Calculated properties

HfO2-on-SiO2 dielectric stack on the (001) surface of silicon, Si atom (bonded to 4 Si at 2.36 to 2.38 Å; 5.6 Å from the defect's centre; 1.7 Å into the Si from the Si/SiO2 interface at the channel's upper face) at interstitial H (charge 0; spin moment 1 μB; 1.4 Å into the amorphous SiO2 from the Si/SiO2 interface at the channel's upper face) in a stack
functional: PBEsol ΔSCF on HSE06 geometries
remark: atoms' shifts narrowly missed their lab check; one small model of the interface; the frozen core made Si's shifts 12% too large in test molecules
Si 2p ΔBE (initial-state part, ref. mean BE inside the Si without the defect): -0.18 eV
Si 2p XPS shift, screening part (ref. average peak position inside defect-free silicon): 0.10 eV